Computed values

formula  case  theory  remark  average initial-state O 1s core-level binding energy shift relative to the same atoms in the defect-free structure [eV]
a-InGaZnO4 at a low density of 5.53 g/cm³  13 non-hydroxyl O atoms (those within 4 Å of the defect) at interstitial H (charge -1; as a hydroxyl; nearest metals Zn at 2.4 Å, Zn at 2.5 Å, Zn at 2.6 Å, In at 3.3 Å and Ga at 3.4 Å)  DFT-r2SCAN  not checked against measurements; a learned potential made the glass; it may ionize in a larger cell; metals trap two of the electrons, and in HSE06 such forms are almost never as stable as charge +1; includes a lasting rearrangement of the glass; without the cell's charged background, about 0.2 eV higher per unit of positive charge  -0.28